DFT results

Compound; Case; Functional; Remark; Result
hydroxylated (-111) surface of monoclinic HfO₂ with terminal and bridging OH coverages of 2.3 and 2.3 nm⁻², respectively; "reaction [C6H6N]* + HfCl4 → Cl* + [C6H6N]HfCl3 at a full inhibitor layer of aniline (bound by aniline + OH* → C6H6N* + H2O; 4.6 per nm²), less one molecule per cell,, 1.31 nm² supercell"; optB88-vdW//r2SCAN+rVV10; not checked against measurements; "reaction energy (from the separated reactants to the adsorbed products) -0.52 eV; reaction energy (from the separated reactants to the separated products) 0.53 eV"
bare TiN(100); "reaction [C8H17S]* + MoO2Cl2 → Cl* + [C8H17S]MoO2Cl at a full inhibitor layer of 1-octanethiol (bound by OctSH → C8H17S* + ½ H2; 5.6 per nm²), 1.78 nm² cell"; optB88-vdW//r2SCAN+rVV10; not checked against measurements; reaction energy (from the separated reactants to the separated products) 1.96 eV
amorphous SiO₂ with 4.1 OH/nm²; reaction O-H* + Co(iPr-amd)2 → O-Co(iPr-amd)* + HiPr-amd (Co(iPr-amd)2 = bis(N,N'-diisopropylacetamidinato)cobalt), 1.45 nm² supercell; HSE06-D3(BJ)//r2SCAN+rVV10; "not checked against measurements; its electronic state is in doubt; one patch of a glass that a learned potential made; the slab has a lower form"; reaction energy (from the separated reactants to the separated products) 0.00 eV
amorphous Al₂O₃ with 7.2 OH/nm²; reaction O-H* + SiMe2(C2H4CF3)(NMe2) → O-SiMe2(C2H4CF3)* + HNMe2 (SiMe2(C2H4CF3)(NMe2) = (dimethylamino)dimethyl(3,3,3-trifluoropropyl)silane), 1.11 nm² supercell; optB88-vdW//r2SCAN+rVV10; "not checked against measurements; one patch of a glass that a learned potential made; the slab has a lower form"; "reaction energy (from the separated reactants to the adsorbed products) -2.27 eV; desorption energy of the gaseous product 0.93 eV"
bare Cu(111) slab; "reaction HfCp(NMe2)3 → C11H22HfN3* + H* (by C-H scission; HfCp(NMe2)3 = (cyclopentadienyl)tris(dimethylamido)hafnium) at a full inhibitor layer of (dimethylamino)dimethyl(octyl)silane (bound by SiMe2(nOct)(NMe2) → SiC12H28N* + ½ H2; 1.3 per nm²), 1.48 nm² supercell"; optB88-vdW//r2SCAN+rVV10; "not checked against measurements; a product has no bond to the surface, and might desorb; the inhibitors move aside, over an unknown barrier"; reaction energy (from the separated reactants to the adsorbed products) 0.18 eV
Mo(110), with half a layer of O in threefold hollows (2×1); "reaction [C4H9S]* + MoCl5 → Cl* + [C4H9S]MoCl4* at a full inhibitor layer of butanethiol (bound by BuSH → C4H9S* + ½ H2; 5.0 per nm²), less one molecule per cell,, 1.82 nm² cell"; optB88-vdW//r2SCAN+rVV10; "not checked against measurements; the reference layer relaxed to a lower form"; "reaction energy (from the separated reactants to the adsorbed products) -1.40 eV; reaction energy (from the separated reactants to the separated products) 0.47 eV"
4H-SiC(0001) surface with each outermost Si atom capped by a single H; reaction Si-H* + HfCp(NMe2)3 → Si-NMe2* + HfH(C5H5)(NMe2)2 (HfCp(NMe2)3 = (cyclopentadienyl)tris(dimethylamido)hafnium), 0.98 nm² supercell; r2SCAN+rVV10; "not checked against measurements; on the hexagonally stacked one of this polytype's two terraces"; "reaction energy (from the separated reactants to the adsorbed products) 0.11 eV; reaction energy (from the separated reactants to the separated products) 0.74 eV; desorption energy of the gaseous product 0.62 eV"
bare Ru(0001) slab; "reaction C4H11OSi* → CH2* + C3H9OSi* at a full inhibitor layer of methoxytrimethylsilane (bound by SiMe3(OMe) → SiC4H11O* + ½ H2; 2.5 per nm²), 1.57 nm² supercell"; r2SCAN+rVV10; "this method missed its lab check on layers' densities and losses; some of the layer's molecules broke further as it was packed; the products may lie far above their lowest places"; reaction energy (to the adsorbed products) -0.52 eV
(0001) surface of wurtzite CoO bearing 5.7 bridging OH groups per square nanometre, representing cobalt native oxide; "reaction HfCl4 → HfCl4* (between the inhibitors) at a full inhibitor layer of butylphosphonic acid (bound by BuPO3H2 → PC4H10O3* + H*; 2.8 per nm²), 1.40 nm² supercell"; r2SCAN+rVV10; not checked against measurements; reaction energy (from the separated reactants to the adsorbed products) -2.17 eV
Si(100)-(2×1), with one NH2 and one H on each dimer, and every NH2 on the same side of the row; reaction MoCl5 → MoCl5* (in which the surface's Si-Si bond parts), 1.18 nm² cell; optB88-vdW//r2SCAN+rVV10; "not checked against measurements; other bonds change too"; reaction energy (from the separated reactants to the adsorbed products) -1.17 eV
amorphous Ta₂O₅ with 4.7 OH/nm²; reaction O-H* + Mo(MeCp)(CO)2(NO) → O-Mo(CO)2(NO)* + MeCpH (Mo(MeCp)(CO)2(NO) = dicarbonyl(methylcyclopentadienyl)(nitrosyl)molybdenum), 1.27 nm² supercell; rev-vdW-DF2//r2SCAN+rVV10; "not checked against measurements; one patch of a glass that a learned potential made; the slab has a lower form"; "reaction energy (from the separated reactants to the separated products) -0.26 eV; reaction energy (from the separated reactants to the separated products, with the surface annealed) -0.52 eV"
bare W(110); "reaction PC8H19O3* → C8H18 + PHO3* at a full inhibitor layer of octylphosphonic acid (bound by OctPO3H2 → PC8H18O3* + ½ H2; 5.4 per nm²), 1.48 nm² cell"; r2SCAN+rVV10; "this method missed its lab check on layers' densities and losses; other bonds change too; the products may lie far above their lowest places"; reaction energy (to the adsorbed products) -0.42 eV
bare Co(0001) slab; "reaction CoCp(CO)2 → Co(C5H5)(CO)* + CO* (CoCp(CO)2 = dicarbonyl(cyclopentadienyl)cobalt) at a full inhibitor layer of acetylacetone (enol) (bound by Hacac → C5H7O2* + ½ H2; 2.7 per nm²), less one molecule per cell,, 1.47 nm² supercell"; optB88-vdW//r2SCAN+rVV10; "not checked against measurements; a structure isn't fully relaxed"; reaction energy (from the separated reactants to the adsorbed products) -1.80 eV
model ruthenium native oxide, disordered RuO₂ on Ru(0001), OH density 3.8 per nm²; reaction O-H* + Ru(chd)(CO)3 → O-Ru(CO)3(chd·H)* (Ru(chd)(CO)3 = tricarbonyl(1,3-cyclohexadiene)ruthenium), 1.57 nm² supercell; r2SCAN+rVV10; "not checked against measurements; one patch of a glass that a learned potential made; other bonds change too"; reaction energy (from the separated reactants to the adsorbed products) -0.91 eV
β-Si3N4(0001) with 6.0 OH and 6.0 NH per nm², carrying the product of O-H* + Ru(EtCp)(NC4H4) → O-Ru(EtCp)* + pyrrole; reaction Ru(EtCp)* + H2 → RuH* + EtCpH, 1.50 nm² supercell; rev-vdW-DF2//r2SCAN+rVV10; "not checked against measurements; other bonds change too; the slab has a lower form"; "reaction energy (from the separated reactants to the adsorbed products) -0.53 eV; reaction energy (from the separated reactants to the separated products) 2.74 eV; desorption energy of the gaseous product 3.28 eV"
hydroxyl-covered wurtzite ZnO(0001) (bridging OH coverage 5.6 nm⁻²); "reaction Hf(NMe2)4 → Hf(NMe2)3* + NMe2* (Hf(NMe2)4 = tetrakis(dimethylamido)hafnium) at a full inhibitor layer of (dimethylamino)trimethylsilane (bound by SiMe3(NMe2) + H* → SiC3H9* + C2H7N; 2.8 per nm²), less one molecule per cell,, 1.44 nm² supercell"; rev-vdW-DF2//r2SCAN+rVV10; "not checked against measurements; a surface atom is drawn up, over an unknown barrier; other bonds change too; the polar slab has an unscreened field"; reaction energy (from the separated reactants to the adsorbed products) -1.51 eV